Relaxed structures from a DFT study of these cases:
- C on O's site with added H near the interface of amorphous HfO2 on amorphous InGa3Zn2O8
- C on O's site near the interface of amorphous HfO2 on amorphous InGa3Zn2O8

They can include metastable forms and reference structures, such as a clean host or a free molecule. Learned potentials proposed many of the starting structures, and made any amorphous part.

A periodic cell (CGa30HHf40In10O159Zn20, charge +5), relaxed in HSE06:
261
Lattice="11 0 0 0 11 0 0 0 25.96" pbc="T T T"
O 6.351 8.617 0.046
O 8.12 1.569 0.081
Ga 0.885 4.974 0.127
O 0.668 1.351 0.378
Zn 4.024 2.244 0.364
Ga 1.83 9.458 0.573
O 4.556 0.31 0.66
O 4.556 5.986 0.844
O 10.303 5.985 0.977
O 0.359 8.447 1.014
O 3.554 8.692 1.024
In 9.757 2.455 1.109
Zn 6.588 0.983 1.264
O 1.848 5.721 1.566
O 7.241 5.848 1.617
Zn 7.059 8.046 1.735
In 9.68 9.892 1.871
Zn 5.672 4.73 2.004
O 3.109 2.32 2.091
Ga 3.979 10.292 2.132
O 7.62 10.416 2.082
O 2.002 10.58 2.052
Ga 1.278 1.37 2.207
Ga 0.587 6.909 2.247
O 6.216 2.781 2.279
O 8.962 7.856 2.262
O 0.63 3.218 2.367
Ga 8.895 5.772 2.437
O 10.175 0.869 2.482
Zn 2.494 4.14 2.578
In 3.652 7.009 2.685
O 9.092 3.835 2.755
O 5.534 7.923 2.999
O 5.377 0.246 3.166
O 1.807 7.895 3.19
Zn 4.673 2.217 3.255
O 4.207 5.012 3.43
O 10.566 5.993 3.596
Zn 7.668 2.817 3.672
Ga 10.838 4.107 3.776
O 10.608 9.591 3.883
O 3.488 9.777 3.94
Ga 7.084 10.52 3.88
Ga 1.575 9.631 3.961
O 1.306 0.863 4.144
O 8.025 6.204 4.276
Ga 6.532 7.493 4.432
In 9.522 7.847 4.509
O 1.946 4.213 4.592
O 7.687 8.907 4.596
In 10.221 0.749 4.678
O 8.079 0.945 4.764
Ga 4.465 10.949 4.873
O 6.633 3.632 5.036
O 4.014 1.736 5.144
O 10.475 3.006 5.199
Ga 3.5 5.147 5.224
O 3.281 6.908 5.242
In 1.987 2.318 5.412
O 6.042 10.591 5.61
Ga 7.29 5.164 5.678
O 5.931 6.431 5.771
O 1.636 9.393 5.83
Zn 5.289 2.884 6.225
Ga 2.735 8.091 6.449
O 9.846 7.761 6.537
Ga 7.27 0.561 6.554
O 10.521 0.19 6.657
O 4.06 4.27 6.761
Zn 10.992 9.303 6.894
Ga 10.649 3.472 7.028
O 4.412 8.849 7.074
O 1.29 2.632 7.268
O 8.134 5.061 7.291
O 6.501 1.997 7.397
Zn 5.562 7.272 7.405
O 10.733 5.211 7.553
Ga 9.263 6.511 7.758
H 3.789 10.615 7.834
O 9.409 2.42 7.856
O 8.171 10.633 7.879
O 1.929 7.753 8.066
C 4.443 9.764 8.11
Ga 9.748 0.61 8.29
O 7.395 7.484 8.294
O 5.695 10.244 8.338
Zn 1.021 6.107 8.605
In 7.808 3.409 8.689
Ga 4.242 4.375 8.691
Zn 2.06 1.837 8.762
O 4.529 6.35 8.776
Ga 7.299 9.248 8.884
O 0.103 9.624 8.859
O 3.931 2.521 8.99
Zn 5.55 1.315 9.065
O 3.915 9.182 9.28
Ga 1.941 9.273 9.31
O 6.054 4.363 9.44
O 10.182 6.938 9.521
O 2.416 5.173 9.684
O 2.11 0.081 9.773
O 7.185 1.837 10.026
In 6.384 6.362 10.073
O 9.791 0.865 10.154
Ga 3.338 6.753 10.212
Ga 10.25 8.734 10.191
O 8.579 9.447 10.315
O 1.443 2.417 10.547
O 6.249 8.617 10.487
O 8.699 4.162 10.61
O 2.047 7.997 10.721
O 5.006 0.501 10.793
Ga 4.836 9.722 10.909
Zn 0.588 0.515 10.956
Ga 8.129 0.603 11.046
Ga 9.62 5.859 11.069
In 3.41 1.659 11.162
Ga 1.813 4.098 11.22
O 8.03 6.779 11.223
Zn 7.008 3.295 11.438
O 0.084 4.716 11.44
O 4.702 6.406 11.418
O 3.593 3.697 11.623
Ga 7.672 8.582 11.81
O 0.035 9.4 11.803
In 9.93 2.924 11.973
O 7.352 10.484 12.334
Ga 1.157 7.896 12.425
O 8.112 1.886 12.489
Ga 4.528 4.959 12.508
O 4.326 9.149 12.529
O 10.534 6.877 12.588
O 10.901 1.207 12.701
O 6.137 4.135 12.849
O 2.682 0.732 12.856
O 2.186 6.304 12.889
O 1.421 3.558 13.203
Zn 10.351 10.388 13.383
O 7.518 8.059 13.548
O 9.757 4.072 13.71
Hf 0.388 5.306 13.683
Zn 5.758 8.774 13.727
Zn 3.146 10.063 13.692
Hf 7.315 0.767 14.105
Hf 1.478 1.784 14.054
O 1.832 8.527 14.135
O 4.345 5.251 14.349
O 5.644 1.996 14.735
Zn 8.408 6.813 14.705
Hf 3.123 6.885 14.745
O 8.904 10.676 14.672
Hf 5.856 4.021 14.93
O 0.535 10.891 14.999
O 4.815 7.931 15.164
O 6.007 10.469 15.155
O 8.373 2.124 15.313
O 7.511 5.047 15.293
O 1.686 5.52 15.332
O 10.155 5.898 15.377
O 2.894 2.278 15.476
O 0.18 2.364 15.585
O 3.185 10.492 15.574
Hf 9.282 3.965 15.747
Hf 9.897 0.861 16.025
Hf 4.497 0.929 16.114
Hf 1.396 9.479 16.239
O 7.762 7.595 16.424
O 2.506 7.645 16.63
Hf 6.102 8.855 16.588
O 10.861 8.054 16.701
O 5.559 4.145 16.936
Hf 0.679 6.193 16.989
Hf 1.808 3.047 17.085
O 10.974 4.163 17.069
O 10.279 10.403 17.41
O 5.949 1.309 17.527
O 8.483 4.418 17.607
O 5.396 7.305 17.718
O 9.522 1.899 17.802
Hf 6.918 5.789 17.754
Hf 9.135 8.508 17.781
O 7.54 9.811 17.799
O 3.524 1.979 17.854
O 4.908 9.883 17.91
O 2.167 10.055 17.95
O 2.17 4.864 17.998
O 1.064 1.765 18.436
Hf 3.583 8.184 18.451
Hf 5.335 2.997 18.658
O 8.263 6.928 18.808
Hf 10.037 3.732 18.884
O 10.771 5.842 18.897
Hf 6.443 0.079 19.137
Hf 10.153 0.505 19.15
O 1.632 7.621 19.075
Hf 2.699 0.56 19.278
O 6.117 4.904 19.369
O 3.764 6.499 19.628
O 10.122 8.568 19.565
O 6.913 2.219 19.749
Hf 1.766 5.703 19.908
O 4.66 1.016 19.957
O 8.41 10.907 20.01
O 3.303 9.506 20.13
O 0.818 10.91 20.176
O 4.242 3.541 20.312
O 0.736 3.946 20.292
O 8.875 4.598 20.269
O 9.918 2.135 20.39
Hf 9.499 6.568 20.463
Hf 0.976 8.889 20.554
O 6.181 9.886 20.856
O 2.415 1.693 21.103
Hf 4.736 5.427 21.066
Hf 7.594 3.368 21.259
O 0.405 6.897 21.319
O 8.117 7.782 21.333
Hf 0.594 2.34 21.488
Hf 8.161 9.734 21.659
Hf 4.319 2.075 21.794
O 2.658 5.718 21.763
O 5.304 7.273 21.906
Hf 4.452 9.161 21.854
O 10.353 9.571 21.933
O 6.607 5.002 21.965
O 2.292 8.576 22.199
O 6.252 2.256 22.506
O 9.09 5.791 22.515
O 4.228 0.105 22.568
O 4.192 3.98 22.807
O 8.706 2.871 22.904
Hf 7.197 6.782 22.875
O 0.506 3.523 23.106
Hf 1.638 6.912 23.074
O 0.518 0.998 23.25
O 7.017 8.893 23.267
O 8.708 10.797 23.406
Hf 10.677 10.253 23.729
Hf 9.74 4.417 23.786
O 4.383 8.984 24.017
O 0.307 8.347 24.105
O 3.223 1.783 24.442
Hf 7.116 2.404 24.393
O 0.253 5.924 24.523
O 5.762 6.138 24.453
O 3.107 6.536 24.463
Hf 4.135 4.682 24.594
Hf 3.995 10.892 24.564
O 6.184 0.453 24.688
Hf 1.267 2.264 24.694
O 8.376 7.013 24.718
O 8.082 4.14 24.948
Hf 7.461 9.93 24.863
O 2.042 10.308 24.971
O 5.444 3.285 25.375
O 2.369 3.967 25.434
Hf 10.121 7.503 25.473
Hf 4.642 7.589 25.477
O 10.692 3.579 25.556
O 9.422 9.585 25.61
Zn 7.243 5.665 25.698

A periodic cell (CGa30HHf40In10O159Zn20, charge +4, net moment 1 μB), relaxed in HSE06:
261
Lattice="11 0 0 0 11 0 0 0 25.96" pbc="T T T"
O 8.153 1.539 0.05
Ga 0.9 4.954 0.136
O 0.754 1.342 0.31
Zn 4.045 2.218 0.366
Ga 1.864 9.428 0.566
O 4.534 0.27 0.651
O 4.551 5.91 0.764
O 10.345 5.946 0.961
O 0.397 8.413 0.991
O 3.575 8.651 1.024
In 9.781 2.429 1.08
Zn 6.579 0.954 1.206
O 1.874 5.698 1.583
O 7.225 5.823 1.608
Zn 7.079 8.114 1.721
In 9.705 9.862 1.829
O 7.603 10.303 1.893
Zn 5.663 4.69 1.969
O 2.029 10.545 2.046
O 3.105 2.267 2.083
Ga 1.277 1.319 2.165
O 6.167 2.744 2.192
Ga 0.597 6.887 2.247
O 8.998 7.807 2.157
Ga 4.005 10.244 2.163
O 0.636 3.182 2.348
O 10.302 0.807 2.352
Ga 8.893 5.762 2.394
Zn 2.501 4.083 2.568
O 9.104 3.842 2.687
In 3.632 6.966 2.684
O 5.514 7.883 2.944
O 5.395 0.165 3.152
Zn 4.691 2.107 3.226
O 1.802 7.894 3.183
O 4.21 4.979 3.39
Zn 7.654 2.8 3.573
O 10.576 5.968 3.588
Ga 10.81 4.068 3.743
O 10.585 9.562 3.833
Ga 7.164 10.575 3.767
Ga 1.561 9.644 3.942
O 3.486 9.761 3.971
O 1.274 0.788 4.158
O 8.181 1.041 4.211
O 8.035 6.202 4.237
Ga 6.545 7.493 4.364
O 7.714 8.903 4.428
In 9.535 7.824 4.477
In 10.171 0.732 4.635
O 1.962 4.13 4.581
O 6.628 3.661 4.955
Ga 4.497 10.859 4.987
O 4.076 1.703 5.102
O 10.443 2.958 5.159
Ga 3.514 5.06 5.187
O 3.252 6.815 5.176
In 2.052 2.237 5.377
O 6.238 10.658 5.491
Ga 7.284 5.172 5.639
O 5.978 6.497 5.767
O 1.52 9.293 5.8
Zn 5.368 2.845 6.156
Ga 2.623 7.974 6.355
O 9.794 7.696 6.52
O 10.206 0.047 6.625
O 4.087 4.2 6.722
O 4.319 8.843 6.845
Zn 10.92 9.253 6.911
Ga 10.648 3.372 6.978
Ga 6.799 0.243 7.068
O 1.236 2.425 7.204
O 8.159 4.976 7.236
C 4.24 10.112 7.241
O 10.815 5.121 7.441
Zn 5.575 7.362 7.394
O 6.48 1.992 7.46
H 3.232 10.487 7.462
Ga 9.335 6.365 7.696
O 9.443 2.378 7.931
O 1.978 7.678 8.043
O 5.221 10.574 7.987
O 8.008 10.525 8.219
Ga 9.678 0.549 8.317
O 7.387 7.377 8.316
Ga 4.231 4.402 8.65
Zn 1.004 6.049 8.613
In 7.801 3.371 8.68
O 4.579 6.318 8.669
Zn 1.995 1.842 8.791
O 0.133 9.586 8.851
O 3.83 2.591 9.034
Ga 7.661 8.971 9.137
Zn 5.41 1.459 9.175
Ga 2 9.28 9.291
O 6.046 4.322 9.439
O 10.155 6.758 9.443
O 2.455 5.215 9.66
O 3.732 8.745 9.738
O 2.115 0.089 9.79
Ga 3.325 6.924 10.033
O 7.119 1.857 10.067
In 6.33 6.322 10.074
O 9.729 0.768 10.181
Ga 10.618 8.506 10.275
O 6.377 8.702 10.497
O 8.902 9.085 10.492
O 1.37 2.429 10.568
O 8.73 4.1 10.599
O 1.491 7.857 10.615
O 4.936 0.44 10.781
Ga 4.814 9.642 10.916
Zn 0.536 0.421 10.996
Ga 9.573 5.817 11.044
Ga 8.091 0.677 11.098
In 3.343 1.627 11.191
Ga 1.815 4.13 11.165
O 4.611 6.429 11.336
O 7.943 6.644 11.3
Zn 7.008 3.355 11.452
O 0.1 4.771 11.463
O 3.55 3.68 11.664
Ga 7.801 8.502 11.895
O 0.156 9.533 11.947
In 9.962 2.949 11.998
O 7.476 10.469 12.348
O 8.089 1.944 12.528
Ga 4.474 5.01 12.471
Ga 1.128 7.955 12.518
O 10.481 6.937 12.601
O 4.394 9.175 12.61
O 10.892 1.251 12.736
O 6.1 4.207 12.825
O 2.681 0.749 12.917
O 2.174 6.396 12.937
O 1.401 3.604 13.23
Zn 10.34 10.428 13.441
O 7.561 8.066 13.622
O 9.745 4.122 13.711
Hf 0.39 5.353 13.683
Zn 3.191 10.089 13.741
Zn 5.817 8.807 13.781
Hf 7.343 0.788 14.136
Hf 1.465 1.832 14.071
O 1.855 8.575 14.222
O 4.337 5.296 14.328
O 5.664 2.035 14.722
Zn 8.446 6.807 14.747
O 8.914 10.685 14.734
Hf 3.139 6.922 14.782
Hf 5.851 4.067 14.907
O 0.56 10.942 15.056
O 4.841 7.957 15.206
O 6.033 10.499 15.185
O 8.391 2.135 15.336
O 7.518 5.056 15.296
O 1.693 5.55 15.347
O 10.172 5.915 15.4
O 2.896 2.324 15.488
O 0.163 2.409 15.595
O 3.221 10.529 15.625
Hf 9.305 3.976 15.752
Hf 9.915 0.88 16.065
Hf 4.509 0.989 16.11
Hf 1.411 9.505 16.266
O 7.772 7.605 16.452
Hf 6.116 8.869 16.627
O 2.526 7.659 16.67
O 10.878 8.074 16.714
O 5.561 4.147 16.926
Hf 0.7 6.214 17.009
Hf 1.82 3.073 17.106
O 10.991 4.184 17.09
O 10.302 10.413 17.439
O 5.948 1.307 17.537
O 8.497 4.428 17.605
O 5.411 7.299 17.736
O 9.528 1.905 17.83
Hf 6.93 5.796 17.762
Hf 9.15 8.519 17.799
O 7.567 9.83 17.821
O 3.536 2.001 17.865
O 2.192 4.884 18.011
O 4.944 9.856 17.986
O 2.188 10.066 17.979
O 1.077 1.774 18.441
Hf 3.601 8.186 18.479
Hf 5.348 3.006 18.667
O 8.275 6.935 18.82
Hf 10.047 3.743 18.894
O 10.782 5.858 18.909
O 1.644 7.63 19.093
Hf 6.448 0.083 19.166
Hf 10.153 0.504 19.179
Hf 2.715 0.575 19.294
O 6.128 4.906 19.369
O 10.137 8.584 19.577
O 6.931 2.223 19.743
O 3.776 6.504 19.652
Hf 1.776 5.713 19.924
O 4.672 1.024 19.972
O 8.416 10.919 20.041
O 3.3 9.516 20.153
O 0.826 10.931 20.2
O 4.267 3.54 20.331
O 0.748 3.948 20.282
O 8.88 4.609 20.266
O 9.918 2.147 20.399
Hf 9.511 6.578 20.474
Hf 0.994 8.901 20.572
O 6.196 9.892 20.883
O 2.431 1.71 21.109
Hf 4.747 5.425 21.092
Hf 7.61 3.369 21.258
O 0.42 6.901 21.323
O 8.132 7.794 21.34
Hf 0.602 2.338 21.484
Hf 8.177 9.743 21.692
Hf 4.325 2.086 21.831
O 2.667 5.708 21.771
O 5.328 7.278 21.909
Hf 4.462 9.16 21.863
O 10.365 9.575 21.948
O 6.629 5.003 21.965
O 2.302 8.574 22.21
O 6.273 2.245 22.497
O 9.11 5.793 22.505
O 4.245 0.1 22.567
O 4.22 3.996 22.82
O 8.722 2.877 22.899
Hf 7.22 6.786 22.883
O 0.511 3.537 23.082
Hf 1.647 6.906 23.085
O 0.54 0.996 23.231
O 7.07 8.893 23.303
O 8.73 10.819 23.425
Hf 10.706 10.25 23.747
Hf 9.749 4.423 23.79
O 4.399 8.974 24.009
O 0.315 8.327 24.091
O 3.256 1.778 24.397
Hf 7.137 2.394 24.385
O 5.786 6.134 24.429
O 0.278 5.909 24.521
O 3.122 6.535 24.451
Hf 4.162 4.688 24.63
Hf 3.998 10.877 24.564
O 6.192 0.452 24.706
Hf 1.303 2.278 24.657
O 8.41 6.962 24.716
Hf 7.497 9.951 24.903
O 8.095 4.125 24.952
O 2.054 10.267 24.953
O 5.462 3.258 25.357
O 2.39 3.962 25.436
O 10.712 3.561 25.537
Hf 10.143 7.482 25.475
Hf 4.661 7.577 25.472
O 9.473 9.57 25.578
Zn 7.244 5.653 25.697
O 6.37 8.578 25.956

A periodic cell (CGa30HHf40In10O159Zn20, charge +3), relaxed in HSE06:
261
Lattice="11 0 0 0 11 0 0 0 25.96" pbc="T T T"
O 6.384 8.558 0.018
O 8.255 1.633 0.095
Ga 0.94 4.955 0.135
O 0.932 1.423 0.307
O 4.16 0.33 0.505
Ga 1.889 9.483 0.525
Zn 4.396 2.258 0.645
O 4.572 5.939 0.763
O 10.39 5.962 0.952
O 0.438 8.425 0.963
O 3.589 8.69 0.993
In 9.89 2.483 1.114
Zn 6.834 0.908 1.239
O 1.911 5.713 1.576
O 7.274 5.846 1.618
Zn 7.139 8.112 1.742
In 9.83 9.852 1.817
O 7.764 10.182 1.847
Zn 5.694 4.767 2.031
O 2.01 10.531 2.047
O 6.099 2.809 2.144
Ga 4.033 10.312 2.112
Ga 1.373 1.352 2.162
O 3.176 2.286 2.186
O 9.065 7.779 2.243
O 10.403 0.817 2.298
O 0.683 3.223 2.349
Ga 0.636 6.905 2.254
Ga 8.946 5.775 2.419
Zn 2.565 4.105 2.578
In 3.662 6.996 2.64
O 5.599 0.2 2.71
O 9.155 3.867 2.696
O 5.55 7.876 2.949
O 1.863 7.928 3.164
Zn 4.791 1.97 3.305
O 4.234 5.049 3.401
Zn 7.685 2.823 3.5
O 10.63 5.98 3.6
Ga 7.14 10.563 3.709
Ga 10.902 4.101 3.785
O 10.632 9.572 3.822
Ga 1.635 9.694 3.905
O 3.588 9.951 3.931
O 8.223 1.036 4.021
O 1.305 0.824 4.139
O 8.05 6.215 4.261
Ga 6.537 7.486 4.399
In 9.52 7.869 4.465
O 7.665 8.933 4.504
In 10.194 0.746 4.584
O 1.983 4.157 4.582
O 6.687 3.647 4.907
O 4.092 1.693 5.098
O 10.481 2.97 5.173
Ga 3.557 5.08 5.193
O 3.194 6.804 5.229
O 6.173 10.896 5.329
In 2.092 2.259 5.361
Ga 4.306 10.805 5.378
Ga 7.309 5.154 5.639
O 5.957 6.437 5.764
O 1.591 9.364 5.755
Zn 5.461 2.761 6.082
Ga 2.62 8.008 6.385
O 10.168 0.022 6.532
O 9.812 7.67 6.496
O 4.183 4.135 6.657
Zn 10.954 9.249 6.832
O 4.295 8.732 6.924
Ga 6.849 0.185 6.966
Ga 10.703 3.328 7.009
O 1.309 2.414 7.204
O 8.188 4.941 7.233
C 4.255 10.106 7.238
O 6.545 1.944 7.431
Zn 5.499 7.303 7.398
O 10.871 5.082 7.491
Ga 9.402 6.301 7.645
H 3.373 10.331 7.85
O 9.545 2.285 7.97
O 1.761 7.8 7.995
O 5.389 10.448 7.972
O 8.041 10.473 8.151
Ga 9.759 0.393 8.334
O 7.258 7.375 8.332
Ga 4.416 4.262 8.539
In 7.871 3.247 8.669
Zn 0.941 6.136 8.726
O 4.521 6.163 8.668
Zn 2.022 1.79 8.795
O 10.928 9.731 8.787
O 3.89 2.529 9.009
Zn 5.426 1.273 9.106
Ga 7.497 9 9.106
Ga 1.911 9.233 9.3
O 6.138 4.266 9.389
O 10.041 6.782 9.416
O 2.043 0.028 9.785
O 2.287 5.331 9.841
O 3.602 8.597 9.842
In 6.39 6.261 10.027
O 7.072 1.78 10.076
Ga 3.41 6.779 10.105
O 9.696 0.786 10.23
Ga 10.462 8.613 10.223
O 6.29 8.675 10.526
O 8.753 9.136 10.48
O 1.42 2.417 10.571
O 8.678 4.082 10.591
O 1.206 7.963 10.577
O 4.848 0.352 10.743
Ga 4.714 9.564 10.945
Zn 0.509 0.455 11.033
Ga 9.542 5.819 11.031
Ga 8.068 0.62 11.12
In 3.368 1.644 11.196
Ga 1.779 4.128 11.235
O 7.922 6.637 11.325
Zn 6.952 3.298 11.415
O 4.725 6.371 11.362
O 0.023 4.748 11.492
O 3.57 3.685 11.635
Ga 7.715 8.49 11.903
In 9.873 2.952 12.013
O 0.025 9.603 11.993
O 7.394 10.461 12.395
O 8.047 1.917 12.539
Ga 4.523 4.958 12.486
Ga 0.999 8.008 12.499
O 10.405 6.938 12.633
O 4.305 9.135 12.651
O 10.873 1.311 12.772
O 2.662 0.782 12.923
O 6.117 4.125 12.86
O 2.111 6.468 12.889
O 1.429 3.656 13.22
Zn 10.285 10.484 13.485
O 7.497 8.056 13.634
O 9.726 4.12 13.74
Hf 0.342 5.384 13.679
Zn 3.109 10.108 13.746
Zn 5.77 8.848 13.8
Hf 1.448 1.877 14.073
Hf 7.305 0.802 14.16
O 1.776 8.603 14.221
O 4.317 5.306 14.317
Zn 8.414 6.811 14.747
Hf 3.098 6.958 14.734
O 5.631 2.033 14.758
O 8.869 10.699 14.778
Hf 5.817 4.067 14.947
O 0.536 10.975 15.073
O 4.809 7.958 15.219
O 5.995 10.499 15.194
O 8.37 2.155 15.348
O 7.482 5.064 15.33
O 1.666 5.592 15.318
O 10.142 5.925 15.413
O 2.877 2.333 15.505
O 0.148 2.434 15.601
O 3.18 10.534 15.631
Hf 9.287 3.991 15.771
Hf 9.896 0.902 16.079
Hf 4.486 0.971 16.14
Hf 1.373 9.517 16.273
O 7.755 7.601 16.462
Hf 6.096 8.865 16.627
O 2.5 7.668 16.65
O 10.852 8.076 16.724
O 5.532 4.141 16.955
Hf 0.695 6.227 17.01
Hf 1.801 3.066 17.122
O 10.981 4.195 17.1
O 10.281 10.417 17.44
O 5.943 1.314 17.544
O 8.481 4.431 17.626
O 9.515 1.914 17.841
Hf 6.912 5.79 17.773
O 5.399 7.307 17.751
Hf 9.126 8.517 17.808
O 7.545 9.826 17.824
O 3.52 1.994 17.879
O 4.907 9.88 17.946
O 2.189 4.89 17.999
O 2.16 10.051 17.991
O 1.059 1.754 18.438
Hf 3.582 8.189 18.467
Hf 5.325 2.988 18.709
O 8.256 6.933 18.835
Hf 10.037 3.746 18.906
O 10.769 5.86 18.913
O 1.63 7.622 19.076
Hf 6.442 0.092 19.173
Hf 10.158 0.503 19.182
Hf 2.734 0.561 19.307
O 6.106 4.901 19.381
O 10.128 8.582 19.577
O 3.766 6.516 19.663
O 6.934 2.221 19.756
Hf 1.774 5.71 19.919
O 4.68 1.024 19.965
O 8.417 10.924 20.044
O 3.312 9.513 20.14
O 0.822 10.925 20.211
O 0.752 3.938 20.258
O 8.878 4.604 20.29
O 9.916 2.146 20.4
O 4.261 3.526 20.38
Hf 9.508 6.575 20.481
Hf 0.986 8.895 20.564
O 6.209 9.845 20.837
O 2.432 1.693 21.08
Hf 4.754 5.419 21.1
Hf 7.603 3.355 21.278
O 0.423 6.901 21.315
O 8.14 7.793 21.357
Hf 0.607 2.324 21.471
Hf 8.172 9.744 21.691
O 2.657 5.691 21.762
Hf 4.274 2.101 21.939
O 5.334 7.264 21.933
Hf 4.483 9.147 21.85
O 10.357 9.575 21.941
O 6.654 5.01 21.961
O 2.316 8.568 22.188
O 4.372 0.068 22.512
O 6.271 2.25 22.539
O 9.13 5.803 22.521
O 4.275 4.081 22.834
O 8.741 2.862 22.903
Hf 7.226 6.782 22.893
O 0.533 3.559 23.044
Hf 1.668 6.898 23.073
O 0.479 1.026 23.219
O 7.027 8.902 23.294
O 8.71 10.814 23.426
Hf 10.714 10.252 23.74
Hf 9.773 4.415 23.777
O 3.225 1.81 23.94
O 0.332 8.314 24.047
O 4.359 9.021 24.025
Hf 7.181 2.384 24.405
O 5.814 6.154 24.446
O 3.141 6.544 24.445
O 0.31 5.903 24.509
Hf 3.887 10.934 24.495
Hf 1.361 2.31 24.604
Hf 4.193 4.707 24.658
O 8.424 7.015 24.724
O 6.252 0.458 24.889
O 8.094 4.157 24.917
Hf 7.515 9.903 24.915
O 1.947 10.296 24.864
O 5.475 3.235 25.329
O 2.432 3.955 25.418
Hf 10.19 7.478 25.446
O 10.745 3.576 25.512
Hf 4.672 7.613 25.455
O 9.52 9.566 25.543
Zn 7.28 5.682 25.709
